DFT results

paralaurionite (Pb(OH)Cl) | r2SCAN+rVV10 | V_zz(H) 4.25 ×10²¹ V/m² | asymmetry parameter of the electric field gradient at H 0.01 | magnitude of e²qQ/h at the H site 0.294 MHz | highest H NQR frequency 0.221 MHz | V_zz(Cl) 3.82 ×10²¹ V/m² | asymmetry parameter of the electric field gradient at Cl 0.65
Sc4GaC2As (P-6m2) | DFT-r2SCAN | V_zz(As) -23.8 ×10²¹ V/m² | asymmetry parameter of the electric field gradient at As 0.00 | magnitude of e²qQ/h at the As site 179 MHz | highest As NQR frequency 89.6 MHz